Relaxed structures from a DFT study of the reaction O-Al(iBu)2* + H2O → O-Al(iBu)(OH)* + isobutane (co-reactant's ligand exchange; following O-H* + Al(iBu)3 → O-Al(iBu)2* + isobutane; the grafted Al is bonded to one O and one OH of the surface) on hydroxylated α-Al2O3(0001), with 15.3 bridging OH per nm²

They can include metastable forms, forms that only their symmetry keeps from distorting, and reference structures, such as a clean host or a free molecule. Many lattices were held, and may come from another functional. Learned potentials proposed many of the starting structures, and made any amorphous part.

A slab (50 Al, 8 C, 40 H and 85 O atoms), relaxed in r2SCAN+rVV10 with the first 35 atoms held:
183
Lattice="12.5758 0 0 -6.2879 10.891 0 0 0 25" pbc="T T F"
Al 0.001 0 6
Al 8.085 1.556 6
Al 3.594 3.112 6
Al -0.897 4.668 6
Al 7.187 6.224 6
Al 2.696 7.78 6
Al -1.796 9.335 6
O 11.002 0.59 6.137
O 1.299 1.069 6.137
O 3.871 1.453 6.137
O 6.511 2.146 6.137
O 9.383 2.625 6.137
O -0.621 3.009 6.137
O 2.019 3.702 6.137
O 4.892 4.181 6.137
O 7.464 4.565 6.137
O -2.472 5.258 6.137
O 0.401 5.737 6.137
O 2.972 6.121 6.137
O 5.612 6.814 6.137
O -4.091 7.293 6.137
O -1.519 7.677 6.137
O 1.121 8.369 6.137
O 3.994 8.848 6.137
O 6.565 9.233 6.137
O -3.37 9.925 6.137
O -0.498 10.404 6.137
O 2.074 10.788 6.137
Al 5.39 1.038 7.002
Al 0.899 2.594 7.002
Al 8.984 4.149 7.002
Al 4.492 5.705 7.002
Al 0.001 7.261 7.002
Al -4.49 8.817 7.002
Al 3.594 10.373 7.002
Al 2.695 0.519 7.278
Al 10.78 2.076 7.28
Al 6.289 3.631 7.278
Al 1.796 5.189 7.28
Al -2.694 6.742 7.279
Al 5.391 8.297 7.278
Al 0.898 9.854 7.278
O 4.274 0.068 8.279
O 6.788 0.558 8.278
O 9.598 0.93 8.28
O -0.216 1.623 8.281
O 2.295 2.116 8.279
O 5.104 2.485 8.276
O 7.871 3.176 8.279
O 10.385 3.667 8.277
O 0.614 4.043 8.279
O 3.376 4.736 8.276
O 5.89 5.225 8.27
O 8.702 5.597 8.274
O -1.112 6.291 8.28
O 1.397 6.787 8.278
O 4.21 7.156 8.276
O 6.972 7.845 8.277
O -3.094 8.339 8.273
O -0.281 8.714 8.276
O 2.48 9.403 8.279
O 4.991 9.893 8.277
O -4.776 10.268 8.277
Al 0 0.001 9.147
Al 8.086 1.553 9.15
Al 3.591 3.117 9.143
Al 7.189 6.217 9.147
Al 2.698 7.781 9.15
Al -1.795 9.333 9.146
Al -0.896 4.67 9.156
Al 5.384 1.042 9.605
Al 0.901 2.601 9.609
Al 8.987 4.145 9.607
Al 4.49 5.705 9.604
Al 0.002 7.262 9.613
Al -4.495 8.812 9.604
Al 3.59 10.368 9.607
O 4.715 4.065 10.439
O 2.969 6.352 10.447
O -1.523 7.911 10.449
O 8.363 0.114 10.472
O 11.183 0.47 10.468
O 1.103 0.962 10.467
O 3.856 1.679 10.463
O 6.699 2.03 10.462
O 9.203 2.513 10.466
O -0.609 3.223 10.479
O 2.193 3.599 10.477
O 7.466 4.783 10.455
O -2.28 5.13 10.454
O 0.222 5.63 10.467
O 5.804 6.695 10.452
O 8.302 7.182 10.456
O 1.307 8.274 10.469
O 3.802 8.743 10.468
O 6.558 9.449 10.456
O -3.192 9.814 10.459
O -0.693 10.307 10.462
Al 2.682 0.518 11.372
Al 10.789 2.068 11.392
Al 6.294 3.624 11.384
Al 1.805 5.241 11.436
Al -2.688 6.733 11.368
Al 5.393 8.277 11.381
Al 0.885 9.859 11.377
Al 8.072 1.579 11.717
Al 3.584 3.142 11.689
Al -0.89 4.674 11.725
Al 7.173 6.232 11.714
Al 2.672 7.761 11.716
Al -1.833 9.362 11.713
Al 6.25 10.87 11.712
O 4.239 7.315 12.534
O 4.044 0.008 12.612
O 6.941 0.445 12.593
H 4.793 0.631 12.635
O 9.61 1.096 12.574
O -0.432 1.489 12.643
O 2.39 2.06 12.613
O 5.106 2.643 12.554
O 7.661 3.092 12.624
O -2.011 3.544 12.615
O 3.207 4.658 12.564
O 6.035 5.104 12.579
H 3.945 5.289 12.619
O 8.714 5.757 12.556
O -1.323 6.218 12.552
H -0.584 6.848 12.594
O 6.775 7.755 12.615
O -2.94 8.222 12.606
H 7.542 8.354 12.637
O -0.278 8.903 12.557
O 5.132 9.751 12.608
H 3.068 9.941 12.629
O -4.768 10.445 12.55
H 0.411 1.962 12.653
H 8.399 3.727 12.654
O 0.637 4.37 12.696
O 1.607 6.679 12.654
O 2.309 9.322 12.66
H 1.06 3.537 12.935
H -2.549 7.929 13.436
H 5.519 9.455 13.437
H 7.281 0.21 13.459
H 9.77 1.39 13.472
H 2.767 1.777 13.454
H 5.257 2.912 13.463
H -1.623 3.301 13.46
H 6.349 4.863 13.454
H 8.885 6.011 13.464
H 4.382 7.497 13.464
H -0.182 9.138 13.481
H -4.569 10.603 13.473
H 2.352 8.629 14.048
Al 1.456 6.306 14.375
H 3.679 3.716 14.632
H 4.727 5.932 14.847
O 2.464 7.968 14.823
H -1.025 6.035 14.912
H -0.691 7.733 14.862
C -0.291 6.778 15.254
H 1.436 4.164 15.609
C 3.583 4.237 15.593
C 2.225 4.939 15.602
H 2.157 8.378 15.641
H 5.707 4.742 15.727
C 4.728 5.24 15.694
H 2.894 2.46 16.648
H 2.118 5.413 16.596
H 4.638 5.832 16.613
H 4.656 2.667 16.682
C 3.698 3.201 16.712
H -2.517 6.432 16.835
C -0.385 6.857 16.785
H -2.121 8.155 16.848
H 0.433 8.866 16.914
H -0.115 5.875 17.2
C -1.815 7.172 17.23
H 1.617 7.574 17.29
C 0.571 7.885 17.391
H 3.618 3.685 17.692
H -1.918 7.19 18.321
H 0.394 8.026 18.462

A slab (50 Al, 8 C, 40 H and 85 O atoms), relaxed in r2SCAN+rVV10 with the first 35 atoms held:
183
Lattice="12.5758 0 0 -6.2879 10.891 0 0 0 25" pbc="T T F"
Al 0.001 0 6
Al 8.085 1.556 6
Al 3.594 3.112 6
Al -0.897 4.668 6
Al 7.187 6.224 6
Al 2.696 7.78 6
Al -1.796 9.335 6
O 11.002 0.59 6.137
O 1.299 1.069 6.137
O 3.871 1.453 6.137
O 6.511 2.146 6.137
O 9.383 2.625 6.137
O -0.621 3.009 6.137
O 2.019 3.702 6.137
O 4.892 4.181 6.137
O 7.464 4.565 6.137
O -2.472 5.258 6.137
O 0.401 5.737 6.137
O 2.972 6.121 6.137
O 5.612 6.814 6.137
O -4.091 7.293 6.137
O -1.519 7.677 6.137
O 1.121 8.369 6.137
O 3.994 8.848 6.137
O 6.565 9.233 6.137
O -3.37 9.925 6.137
O -0.498 10.404 6.137
O 2.074 10.788 6.137
Al 5.39 1.038 7.002
Al 0.899 2.594 7.002
Al 8.984 4.149 7.002
Al 4.492 5.705 7.002
Al 0.001 7.261 7.002
Al -4.49 8.817 7.002
Al 3.594 10.373 7.002
Al 2.694 0.516 7.28
Al 10.779 2.073 7.28
Al 6.292 3.63 7.278
Al 1.797 5.191 7.276
Al -2.695 6.744 7.277
Al 5.39 8.298 7.28
Al 0.9 9.855 7.279
O 4.273 0.072 8.283
O 6.785 0.56 8.278
O 9.6 0.932 8.277
O -0.213 1.621 8.281
O 2.295 2.117 8.286
O 5.107 2.489 8.284
O 7.872 3.174 8.281
O 10.384 3.666 8.278
O 0.617 4.042 8.283
O 3.38 4.728 8.275
O 5.891 5.22 8.277
O 8.703 5.595 8.278
O -1.12 6.293 8.27
O 1.397 6.786 8.271
O 4.212 7.153 8.27
O 6.975 7.843 8.276
O -3.095 8.341 8.273
O -0.288 8.716 8.275
O 2.478 9.404 8.275
O 4.991 9.893 8.274
O -4.775 10.269 8.279
Al 3.598 3.114 9.142
Al -0.906 4.672 9.144
Al 7.194 6.22 9.15
Al 8.09 1.55 9.154
Al 2.7 7.785 9.159
Al -1.802 9.337 9.153
Al 6.285 10.884 9.152
Al 5.391 1.036 9.611
Al 0.895 2.587 9.601
Al 8.983 4.143 9.614
Al 4.506 5.712 9.598
Al -0.011 7.285 9.594
Al -4.497 8.808 9.609
Al 3.59 10.363 9.614
O 0.189 5.638 10.42
O 2.977 6.332 10.416
O 5.814 6.695 10.447
O 8.359 0.124 10.458
O 11.188 0.472 10.466
O 1.107 0.962 10.473
O 3.856 1.683 10.47
O 6.695 2.035 10.467
O 9.205 2.517 10.472
O -0.605 3.221 10.478
O 2.212 3.612 10.48
O 4.697 4.081 10.485
O 7.464 4.781 10.463
O -2.279 5.128 10.469
O 8.311 7.178 10.458
O -1.527 7.904 10.453
O 1.305 8.253 10.455
O 3.799 8.732 10.454
O 6.557 9.444 10.458
O -3.189 9.81 10.462
O -0.69 10.301 10.466
Al 1.764 5.268 11.26
Al 2.685 0.503 11.372
Al 10.79 2.063 11.4
Al 6.302 3.624 11.394
Al -2.678 6.729 11.387
Al 5.374 8.268 11.404
Al 0.906 9.848 11.387
Al 8.068 1.573 11.727
Al 3.588 3.125 11.704
Al -0.883 4.671 11.723
Al 7.175 6.24 11.712
Al -1.816 9.356 11.725
Al 6.245 10.851 11.72
Al 2.659 7.774 11.764
O 4.231 7.322 12.506
O -0.271 8.881 12.548
O -4.763 10.445 12.55
O 4.043 0.003 12.618
O 6.935 0.446 12.602
O 9.61 1.108 12.567
O 2.381 2.058 12.603
O 5.106 2.645 12.567
O 7.658 3.096 12.627
H 1.078 3.4 12.593
O -1.974 3.542 12.632
O 0.734 4.305 12.567
O 6.021 5.114 12.589
O 8.715 5.755 12.56
O -1.28 6.2 12.598
O 1.615 6.587 12.602
H -0.52 6.811 12.618
O 6.78 7.755 12.616
O -2.929 8.212 12.609
H 7.539 8.361 12.628
O 2.259 9.319 12.618
O 5.115 9.749 12.592
H 4.807 0.606 12.65
O -0.445 1.459 12.662
H 8.396 3.731 12.663
H 4.086 5.166 12.712
H 3.038 9.902 12.651
H 0.409 1.897 12.753
O 3.254 4.633 12.751
H 7.314 0.145 13.433
H -2.546 7.93 13.446
H 9.783 1.329 13.483
H 2.713 1.785 13.466
H 5.297 2.86 13.481
H -1.596 3.28 13.477
H 6.341 4.897 13.47
H 8.854 6.023 13.471
H 4.275 7.226 13.477
H -0.072 9.031 13.473
H 5.394 9.431 13.454
H -4.552 10.534 13.479
Al 2.133 5.586 13.967
H 0.68 2.832 14.712
O 3.476 6.401 14.801
H -2.458 5.883 15.021
H -0.503 7.41 14.969
H 3.131 3.122 15.207
H -0.052 5.141 15.179
H -3.572 7.245 15.335
H -1.483 8.853 15.337
C 0.984 4.844 15.406
C 1 3.328 15.639
H 3.408 6.519 15.748
C -2.923 6.491 15.805
C -0.927 8.012 15.779
C 2.405 2.825 15.974
H 2.437 1.734 16.081
H 1.226 5.333 16.365
H 9.007 5.843 16.406
H -0.099 8.433 16.358
H -0.998 3.243 16.493
C 0.016 2.904 16.73
C -1.851 7.17 16.654
H -0.011 1.817 16.864
H 2.752 3.256 16.919
H -1.243 6.383 17.119
H -3.095 8.813 17.317
H 0.294 3.356 17.69
C -2.481 8.017 17.754
H -3.125 7.416 18.402
H -1.719 8.491 18.38

A slab (50 Al, 8 C, 40 H and 85 O atoms), relaxed in r2SCAN+rVV10 with the first 35 atoms held:
183
Lattice="12.5758 0 0 -6.2879 10.891 0 0 0 25" pbc="T T F"
Al 0.001 0 6
Al 8.085 1.556 6
Al 3.594 3.112 6
Al -0.897 4.668 6
Al 7.187 6.224 6
Al 2.696 7.78 6
Al -1.796 9.335 6
O 11.002 0.59 6.137
O 1.299 1.069 6.137
O 3.871 1.453 6.137
O 6.511 2.146 6.137
O 9.383 2.625 6.137
O -0.621 3.009 6.137
O 2.019 3.702 6.137
O 4.892 4.181 6.137
O 7.464 4.565 6.137
O -2.472 5.258 6.137
O 0.401 5.737 6.137
O 2.972 6.121 6.137
O 5.612 6.814 6.137
O -4.091 7.293 6.137
O -1.519 7.677 6.137
O 1.121 8.369 6.137
O 3.994 8.848 6.137
O 6.565 9.233 6.137
O -3.37 9.925 6.137
O -0.498 10.404 6.137
O 2.074 10.789 6.137
Al 5.391 1.038 7.002
Al 0.899 2.594 7.002
Al 8.984 4.149 7.002
Al 4.492 5.705 7.002
Al 0.001 7.261 7.002
Al -4.491 8.817 7.002
Al 3.594 10.373 7.002
Al 2.696 0.517 7.278
Al 10.778 2.074 7.28
Al 6.291 3.63 7.277
Al 1.796 5.191 7.277
Al -2.694 6.743 7.278
Al 5.39 8.298 7.278
Al 0.899 9.855 7.28
O 4.271 0.07 8.279
O 6.786 0.559 8.277
O 9.597 0.931 8.281
O -0.217 1.626 8.285
O 2.293 2.116 8.279
O 5.104 2.485 8.274
O 7.873 3.175 8.279
O 10.388 3.664 8.281
O 0.612 4.042 8.28
O 3.376 4.734 8.274
O 5.893 5.225 8.27
O 8.705 5.596 8.274
O -1.11 6.29 8.28
O 1.398 6.785 8.28
O 4.213 7.157 8.271
O 6.973 7.844 8.276
O -3.095 8.34 8.272
O -0.283 8.713 8.274
O 2.479 9.404 8.279
O 4.99 9.895 8.275
O -4.778 10.269 8.277
Al 3.595 3.115 9.134
Al -0.898 4.669 9.148
Al 7.195 6.218 9.147
Al -1.796 9.334 9.149
Al 6.282 10.887 9.149
Al 8.084 1.551 9.159
Al 2.702 7.789 9.159
Al 5.386 1.038 9.607
Al 0.894 2.591 9.604
Al 8.985 4.139 9.61
Al 4.506 5.708 9.593
Al 0.001 7.271 9.61
Al -4.497 8.813 9.604
Al 3.583 10.37 9.615
O 4.713 4.066 10.435
O 2.988 6.363 10.425
O -1.526 7.907 10.446
O 8.352 0.118 10.47
O 11.182 0.475 10.468
O 1.1 0.961 10.468
O 3.849 1.684 10.463
O 6.694 2.037 10.458
O 9.203 2.514 10.474
O -0.595 3.229 10.507
O 2.179 3.603 10.473
O 7.469 4.784 10.456
O -2.277 5.132 10.453
O 0.227 5.616 10.466
O 5.809 6.692 10.45
O 8.303 7.182 10.454
O 1.305 8.262 10.469
O 3.801 8.743 10.467
O 6.555 9.447 10.455
O -3.194 9.813 10.457
O -0.698 10.302 10.455
Al 1.842 5.261 11.329
Al 2.676 0.512 11.366
Al 10.783 2.066 11.411
Al 6.295 3.623 11.384
Al -2.691 6.742 11.368
Al 5.383 8.274 11.381
Al 0.882 9.853 11.397
Al 8.062 1.566 11.735
Al 3.586 3.136 11.681
Al -0.903 4.684 11.715
Al 7.175 6.233 11.714
Al -1.826 9.369 11.722
Al 6.241 10.863 11.715
Al 2.656 7.77 11.76
O 3.184 4.658 12.524
O -1.3 6.233 12.541
O 4.236 7.298 12.526
O -4.771 10.451 12.546
O 4.03 0.023 12.604
O 6.913 0.449 12.573
H 4.789 0.633 12.635
O 9.609 1.102 12.571
O 2.361 2.084 12.609
O 5.093 2.657 12.566
O 7.656 3.093 12.623
O -2.005 3.556 12.616
O 6.045 5.102 12.591
H 3.905 5.307 12.605
O 8.72 5.763 12.557
O 1.598 6.633 12.63
H -0.593 6.905 12.568
O 6.769 7.753 12.613
O -2.946 8.226 12.601
H 7.532 8.356 12.636
O -0.294 8.9 12.564
O 2.292 9.32 12.635
O 5.121 9.745 12.6
H 3.05 9.935 12.631
O -0.437 1.48 12.654
H 0.42 1.923 12.684
H 8.402 3.717 12.655
O 0.635 4.36 12.814
H 1.091 3.501 12.897
H 6.411 4.83 13.438
H -2.559 7.953 13.44
H 7.045 0.245 13.505
H 9.757 1.3 13.497
H 2.729 1.797 13.453
H 5.236 2.939 13.472
H -1.668 3.311 13.482
H 8.881 6.015 13.469
H 4.411 7.428 13.459
H -0.124 9.149 13.487
H 5.469 9.464 13.451
H -4.557 10.563 13.472
Al 1.25 5.687 14.083
H 1.646 9.361 14.231
H 4.456 5.621 14.551
H -1.873 5.225 14.652
H -0.642 7.355 14.812
O 1.009 9.667 14.923
H 2.803 3.86 15.074
H 3.098 7.634 15.145
C -0.211 6.435 15.234
C 2.589 4.907 15.346
C 3.927 5.641 15.513
H -0.181 3.649 15.57
C -1.368 5.488 15.592
H 0.909 8.946 15.553
C 3.704 7.106 15.894
H -2.815 7.056 16.032
H 4.649 7.651 16.009
C -0.87 4.193 16.23
H 0.266 6.739 16.186
H 5.041 3.928 16.263
H 2.114 4.859 16.34
H -1.699 3.521 16.476
C 4.841 4.969 16.539
C -2.408 6.15 16.497
H 5.802 5.488 16.636
H 9.331 5.479 16.722
H 3.167 7.178 16.847
H -0.324 4.4 17.157
H -1.956 6.453 17.448
H 4.365 4.957 17.526

A slab (50 Al, 8 C, 40 H and 85 O atoms), relaxed in r2SCAN+rVV10 with the first 35 atoms held:
183
Lattice="12.5758 0 0 -6.2879 10.891 0 0 0 25" pbc="T T F"
Al 0.001 0 6
Al 8.085 1.556 6
Al 3.594 3.112 6
Al -0.897 4.668 6
Al 7.187 6.224 6
Al 2.696 7.78 6
Al -1.796 9.335 6
O 11.002 0.59 6.137
O 1.299 1.069 6.137
O 3.871 1.453 6.137
O 6.511 2.146 6.137
O 9.383 2.625 6.137
O -0.621 3.009 6.137
O 2.019 3.702 6.137
O 4.892 4.181 6.137
O 7.464 4.565 6.137
O -2.472 5.258 6.137
O 0.401 5.737 6.137
O 2.972 6.121 6.137
O 5.612 6.814 6.137
O -4.091 7.293 6.137
O -1.519 7.677 6.137
O 1.121 8.369 6.137
O 3.994 8.848 6.137
O 6.565 9.233 6.137
O -3.37 9.925 6.137
O -0.498 10.404 6.137
O 2.074 10.789 6.137
Al 5.391 1.038 7.002
Al 0.899 2.594 7.002
Al 8.984 4.149 7.002
Al 4.492 5.705 7.002
Al 0.001 7.261 7.002
Al -4.491 8.817 7.002
Al 3.594 10.373 7.002
Al 2.696 0.517 7.278
Al 10.778 2.073 7.278
Al 6.29 3.63 7.277
Al 1.797 5.191 7.278
Al -2.694 6.744 7.278
Al 5.39 8.297 7.278
Al 0.899 9.854 7.28
O 4.273 0.069 8.282
O 6.785 0.559 8.278
O 9.598 0.932 8.279
O -0.218 1.625 8.284
O 2.294 2.116 8.279
O 5.104 2.484 8.276
O 7.872 3.175 8.279
O 10.387 3.664 8.279
O 0.611 4.041 8.278
O 3.376 4.734 8.274
O 5.893 5.225 8.271
O 8.704 5.596 8.274
O -1.111 6.29 8.279
O 1.399 6.785 8.28
O 4.213 7.157 8.272
O 6.973 7.844 8.276
O -3.095 8.34 8.272
O -0.284 8.714 8.274
O 2.48 9.405 8.28
O 4.99 9.896 8.275
O -4.777 10.269 8.277
Al 3.595 3.115 9.139
Al -0.899 4.67 9.144
Al 7.193 6.22 9.148
Al 6.284 10.888 9.145
Al 8.084 1.551 9.152
Al 2.703 7.788 9.166
Al -1.797 9.333 9.152
Al 5.383 1.037 9.611
Al 0.897 2.59 9.599
Al 8.982 4.143 9.607
Al 4.504 5.708 9.595
Al 0.001 7.27 9.608
Al -4.496 8.813 9.605
Al 3.585 10.368 9.614
O 4.712 4.065 10.438
O -2.277 5.131 10.449
O 2.989 6.364 10.428
O -1.526 7.908 10.445
O 8.358 0.125 10.465
O 11.181 0.476 10.473
O 1.097 0.959 10.463
O 3.846 1.682 10.466
O 6.692 2.034 10.464
O 9.203 2.517 10.468
O -0.594 3.223 10.506
O 2.18 3.604 10.467
O 7.466 4.784 10.457
O 0.228 5.612 10.461
O 5.806 6.694 10.454
O 8.302 7.182 10.454
O 1.304 8.261 10.465
O 3.8 8.746 10.47
O 6.551 9.445 10.452
O -3.194 9.814 10.46
O -0.692 10.302 10.465
Al 1.845 5.262 11.326
Al 2.674 0.51 11.383
Al 10.776 2.065 11.398
Al 6.291 3.627 11.388
Al -2.691 6.742 11.367
Al 5.375 8.275 11.388
Al 0.897 9.853 11.392
Al 8.061 1.573 11.722
Al 3.584 3.128 11.69
Al -0.9 4.681 11.707
Al 7.173 6.238 11.716
Al -1.829 9.374 11.726
Al 6.249 10.851 11.706
Al 2.641 7.78 11.778
H 0.445 1.954 12.523
O 3.181 4.656 12.525
O -1.299 6.228 12.532
O 4.224 7.31 12.537
O 4.033 0.019 12.608
O 6.929 0.448 12.596
O 9.609 1.114 12.582
O -0.406 1.501 12.646
O 2.338 2.089 12.584
O 5.096 2.654 12.565
O 7.66 3.095 12.622
O -2.007 3.554 12.607
H 8.399 3.728 12.648
O 6.042 5.105 12.592
H 3.902 5.303 12.611
O 8.718 5.763 12.558
O 1.585 6.623 12.627
H -0.585 6.891 12.552
O 6.766 7.757 12.613
O -2.943 8.223 12.596
H 7.521 8.371 12.646
O -0.285 8.884 12.551
O 2.257 9.324 12.638
O 5.128 9.755 12.613
O -4.774 10.45 12.553
H 4.783 0.638 12.655
H 3.023 9.923 12.67
O 0.629 4.35 12.813
H 1.099 3.496 12.891
H 7.273 0.167 13.448
H 6.397 4.841 13.445
H -2.581 7.958 13.448
H 9.718 1.403 13.489
H 2.531 1.806 13.487
H 5.231 2.916 13.478
H -1.664 3.334 13.478
H 8.871 6.027 13.467
H 4.386 7.46 13.47
H -0.083 9.02 13.478
H 5.498 9.465 13.452
H -4.623 10.636 13.486
Al 1.239 5.678 14.083
H 0.268 1.22 14.385
H 4.423 5.68 14.537
H -1.908 5.208 14.563
H -0.671 7.318 14.842
O 1.016 0.976 14.965
H 2.824 3.871 15.076
C -0.248 6.377 15.231
H 3 7.655 15.159
C 2.588 4.912 15.347
H -0.213 3.602 15.423
C -1.417 5.422 15.52
C 3.905 5.685 15.505
H 0.844 1.375 15.823
C 3.642 7.143 15.89
H -2.865 6.968 16.018
H 4.574 7.715 15.982
C -0.93 4.091 16.096
H 5.087 4.01 16.24
H 0.208 6.647 16.199
H -1.763 3.4 16.275
H 2.116 4.858 16.343
C -2.468 6.039 16.443
C 4.858 5.045 16.515
H 9.265 5.361 16.621
H 5.803 5.596 16.591
H 3.128 7.196 16.856
H -0.416 4.244 17.052
H -2.03 6.293 17.415
H 4.404 5.023 17.512

A slab (50 Al, 8 C, 40 H and 85 O atoms), relaxed in r2SCAN+rVV10 with the first 35 atoms held:
183
Lattice="12.5758 0 0 -6.2879 10.891 0 0 0 25" pbc="T T F"
Al 0.001 0 6
Al 8.085 1.556 6
Al 3.594 3.112 6
Al -0.897 4.668 6
Al 7.187 6.224 6
Al 2.696 7.78 6
Al -1.796 9.335 6
O 11.002 0.59 6.137
O 1.299 1.069 6.137
O 3.871 1.453 6.137
O 6.511 2.146 6.137
O 9.383 2.625 6.137
O -0.621 3.009 6.137
O 2.019 3.702 6.137
O 4.892 4.181 6.137
O 7.464 4.565 6.137
O -2.472 5.258 6.137
O 0.401 5.737 6.137
O 2.972 6.121 6.137
O 5.612 6.814 6.137
O -4.091 7.293 6.137
O -1.519 7.677 6.137
O 1.121 8.369 6.137
O 3.994 8.848 6.137
O 6.565 9.233 6.137
O -3.37 9.925 6.137
O -0.498 10.404 6.137
O 2.074 10.789 6.137
Al 5.391 1.038 7.002
Al 0.899 2.594 7.002
Al 8.984 4.149 7.002
Al 4.492 5.705 7.002
Al 0.001 7.261 7.002
Al -4.491 8.817 7.002
Al 3.594 10.373 7.002
Al 2.696 0.517 7.278
Al 10.778 2.073 7.28
Al 6.291 3.63 7.276
Al 1.797 5.191 7.278
Al -2.694 6.744 7.278
Al 5.39 8.298 7.278
Al 0.899 9.854 7.28
O 4.272 0.07 8.28
O 6.786 0.56 8.277
O 9.597 0.931 8.281
O -0.217 1.625 8.285
O 2.293 2.116 8.28
O 5.104 2.485 8.274
O 7.873 3.175 8.279
O 10.388 3.663 8.28
O 0.612 4.041 8.279
O 3.375 4.735 8.275
O 5.893 5.225 8.27
O 8.705 5.596 8.274
O -1.11 6.29 8.28
O 1.399 6.785 8.28
O 4.212 7.157 8.272
O 6.973 7.845 8.276
O -3.095 8.34 8.272
O -0.283 8.714 8.273
O 2.479 9.405 8.279
O 4.99 9.895 8.275
O -4.778 10.27 8.277
Al 3.595 3.115 9.134
Al -0.898 4.669 9.147
Al 7.195 6.218 9.146
Al 6.282 10.888 9.149
Al 8.084 1.552 9.157
Al 2.702 7.79 9.161
Al -1.796 9.334 9.15
Al 5.387 1.038 9.608
Al 0.895 2.591 9.604
Al 8.986 4.139 9.608
Al 4.504 5.709 9.593
Al 0.001 7.271 9.609
Al -4.497 8.814 9.603
Al 3.583 10.371 9.614
O 4.712 4.068 10.436
O -2.275 5.13 10.449
O 2.984 6.361 10.43
O -1.526 7.909 10.442
O 8.352 0.119 10.469
O 11.182 0.475 10.469
O 1.1 0.962 10.469
O 3.85 1.684 10.464
O 6.694 2.038 10.457
O 9.204 2.515 10.473
O -0.593 3.228 10.508
O 2.18 3.602 10.473
O 7.469 4.784 10.454
O 0.23 5.616 10.464
O 5.809 6.693 10.45
O 8.303 7.183 10.453
O 1.304 8.263 10.471
O 3.8 8.743 10.465
O 6.555 9.448 10.456
O -3.195 9.814 10.458
O -0.698 10.302 10.457
Al 1.838 5.26 11.337
Al 2.677 0.512 11.366
Al 10.783 2.067 11.41
Al 6.297 3.625 11.382
Al -2.69 6.742 11.36
Al 5.382 8.274 11.38
Al 0.881 9.854 11.4
Al 8.061 1.567 11.733
Al 3.587 3.136 11.681
Al -0.899 4.684 11.714
Al 7.177 6.235 11.714
Al -1.826 9.369 11.724
Al 6.241 10.864 11.716
Al 2.652 7.769 11.762
O 3.183 4.659 12.528
O -1.299 6.237 12.522
O 4.234 7.299 12.523
O -4.771 10.452 12.547
O 4.03 0.023 12.606
O 6.913 0.45 12.573
H 4.792 0.63 12.635
O 9.608 1.104 12.571
O 2.364 2.086 12.613
O 5.094 2.659 12.567
O 7.657 3.093 12.622
O -2.001 3.56 12.62
O 6.05 5.102 12.589
H 3.904 5.309 12.59
O 8.724 5.76 12.55
O 1.589 6.64 12.641
H -0.594 6.909 12.553
O 6.769 7.753 12.613
O -2.946 8.224 12.6
H 7.532 8.357 12.637
O -0.293 8.899 12.567
O 2.297 9.323 12.632
O 5.121 9.745 12.6
H 3.056 9.938 12.621
O -0.438 1.48 12.657
H 0.417 1.926 12.688
H 8.403 3.718 12.651
O 0.651 4.361 12.81
H 1.105 3.5 12.885
H 6.417 4.83 13.435
H -2.558 7.943 13.435
H 7.047 0.249 13.506
H 9.75 1.306 13.497
H 2.738 1.795 13.453
H 5.239 2.946 13.47
H -1.65 3.308 13.478
H 8.903 6.004 13.46
H 4.407 7.433 13.456
H -0.123 9.128 13.495
H 5.466 9.461 13.451
H -4.558 10.569 13.473
Al 1.248 5.704 14.105
H 1.667 9.391 14.214
H 4.47 5.593 14.383
H -1.162 5.512 14.833
H -0.763 7.194 14.879
O 1.021 9.702 14.897
H 2.748 3.945 15.159
C -0.378 6.204 15.178
H 3.338 7.69 15.235
C 2.648 5.025 15.37
C 4.058 5.628 15.395
H 1.057 9.088 15.637
H 5.037 7.551 15.749
C 4.043 7.094 15.832
H 5.102 3.797 15.946
C 5.023 4.838 16.28
H 6.031 5.273 16.278
H 2.248 5.071 16.396
C -0.342 6.155 16.71
H -2.314 5.264 16.946
H 3.731 7.186 16.879
H 1.44 7.394 16.86
H 0.164 5.232 17.03
H -2.302 7.032 17.001
H -0.102 8.268 17.078
H 4.672 4.817 17.318
C -1.752 6.132 17.304
C 0.434 7.333 17.289
H -1.74 6.1 18.399
H 0.543 7.265 18.376
